Relaxed structures from a DFT study of these cases, among others:
- the reaction 1/2 Br2(g) → Br(surface) on initially bare Ru(0001), after adsorbing 1.3 Br per nm²
- the reaction Br(g) → Br(surface) on initially bare Ru(0001), after adsorbing 1.3 Br per nm²
- the reaction HBr(g) → Br(surface) + 1/2 H2(g) on initially bare Ru(0001), after adsorbing 1.3 Br per nm²
- the removal of one surface atom as Ru(g) on initially bare Ru(0001), after adsorbing 1.3 Br per nm²
- the removal of one surface atom as Ru(g) on bare Ru(0001)
- the reaction 1/2 Br2(g) → Br(surface) on initially bare Ru(0001), after adsorbing 4.0 Br per nm²
- the reaction Br(g) → Br(surface) on initially bare Ru(0001), after adsorbing 4.0 Br per nm²
- the reaction HBr(g) → Br(surface) + 1/2 H2(g) on initially bare Ru(0001), after adsorbing 4.0 Br per nm²

They can include metastable forms and reference structures, such as a clean host or a free molecule. Learned potentials proposed many of the starting structures, and made any amorphous part.

The starting surface (Ru60), relaxed in r2SCAN+rVV10 with the first 24 atoms held:
60
Lattice="9.3427 0 0 -4.6713 8.091 0 0 0 28" pbc="T T F"
Ru 3.114 0 2
Ru 7.786 0 2
Ru 0.779 1.349 2
Ru 5.45 1.349 2
Ru -1.557 2.697 2
Ru 3.114 2.697 2
Ru 0.779 4.045 2
Ru 5.45 4.045 2
Ru -1.557 5.394 2
Ru 3.114 5.394 2
Ru -3.893 6.742 2
Ru 0.779 6.742 2
Ru 1.557 0 4.126
Ru 6.229 0 4.126
Ru -0.779 1.349 4.126
Ru 3.893 1.349 4.126
Ru 1.557 2.697 4.126
Ru 6.229 2.697 4.126
Ru -0.779 4.045 4.126
Ru 3.893 4.045 4.126
Ru -3.114 5.394 4.126
Ru 1.557 5.394 4.126
Ru -0.779 6.742 4.126
Ru 3.893 6.742 4.126
Ru 3.114 -0.001 6.253
Ru 7.785 0 6.253
Ru 0.778 1.348 6.253
Ru 5.45 1.348 6.253
Ru -1.558 2.696 6.253
Ru 3.114 2.697 6.253
Ru 0.778 4.045 6.253
Ru 5.449 4.045 6.253
Ru -1.558 5.394 6.253
Ru 3.114 5.393 6.253
Ru -3.893 6.742 6.253
Ru 0.778 6.742 6.253
Ru 1.558 0 8.396
Ru 6.229 0 8.396
Ru -0.779 1.349 8.396
Ru 3.893 1.349 8.395
Ru 1.557 2.697 8.396
Ru 6.229 2.697 8.396
Ru -0.779 4.046 8.396
Ru 3.892 4.046 8.396
Ru -3.114 5.394 8.396
Ru 1.557 5.394 8.396
Ru -0.779 6.743 8.396
Ru 3.893 6.743 8.396
Ru 3.114 -0.001 10.447
Ru 7.785 0.002 10.446
Ru 0.78 1.349 10.445
Ru 5.452 1.348 10.447
Ru 3.114 2.698 10.447
Ru 7.785 2.697 10.447
Ru 0.78 4.045 10.446
Ru 5.45 4.046 10.445
Ru -1.558 5.395 10.446
Ru 3.115 5.394 10.447
Ru -3.892 6.742 10.447
Ru 0.779 6.744 10.445

The surface at one coverage (Br3Ru60), relaxed in r2SCAN+rVV10 with the first 24 atoms held:
63
Lattice="9.3427 0 0 -4.6713 8.091 0 0 0 28" pbc="T T F"
Ru 3.114 0 2
Ru 7.786 0 2
Ru 0.779 1.349 2
Ru 5.45 1.349 2
Ru -1.557 2.697 2
Ru 3.114 2.697 2
Ru 0.779 4.045 2
Ru 5.45 4.045 2
Ru -1.557 5.394 2
Ru 3.114 5.394 2
Ru -3.893 6.742 2
Ru 0.779 6.742 2
Ru 1.557 0 4.126
Ru 6.229 0 4.126
Ru -0.779 1.349 4.126
Ru 3.893 1.349 4.126
Ru 1.557 2.697 4.126
Ru 6.229 2.697 4.126
Ru -0.779 4.045 4.126
Ru 3.893 4.045 4.126
Ru -3.114 5.394 4.126
Ru 1.557 5.394 4.126
Ru -0.779 6.742 4.126
Ru 3.893 6.742 4.126
Ru 3.114 -0.001 6.246
Ru 0.778 1.348 6.246
Ru 3.115 2.698 6.246
Ru 5.45 1.348 6.251
Ru -1.558 2.699 6.256
Ru 0.778 4.045 6.251
Ru 5.451 4.045 6.256
Ru -1.558 5.392 6.256
Ru 3.113 5.395 6.256
Ru -3.893 6.742 6.251
Ru 0.78 6.743 6.256
Ru 3.113 8.089 6.256
Ru 1.562 0.008 8.401
Ru 6.226 0.002 8.4
Ru -0.77 1.348 8.397
Ru 3.883 1.349 8.401
Ru 1.562 2.689 8.401
Ru 6.226 2.695 8.401
Ru -0.775 4.044 8.4
Ru 3.889 4.038 8.397
Ru -3.114 5.397 8.4
Ru 1.557 5.391 8.401
Ru -0.783 6.75 8.397
Ru 3.896 6.744 8.4
Ru 3.098 0.026 10.439
Ru 7.793 0.018 10.441
Ru 0.809 1.348 10.439
Ru 3.099 2.671 10.438
Ru 7.793 2.679 10.441
Ru 5.431 4.049 10.441
Ru -1.545 5.409 10.441
Ru 3.127 5.379 10.441
Ru 0.759 6.739 10.441
Ru 5.431 1.349 10.452
Ru 0.788 4.029 10.452
Ru -3.883 6.759 10.452
Br 7.014 1.348 12.535
Br -0.004 5.4 12.535
Br 4.668 5.388 12.535
